Computed values

According to PET-MAD-S 1.6 (machine-learned potential), ordered Si<sub>0.5</sub>Sn<sub>0.5</sub> (Fm-3m, cubic) has a relative total energy (P-3m1 phase taken as zero) of 210.1 meV per atom. According to MS2, SbTe (Fm-3m) (started as rocksalt) (remark: doubtful: it includes the strain energy of another functional's geometry) has a relative total energy (P-3m1 phase taken as zero) of 101.7 meV per atom.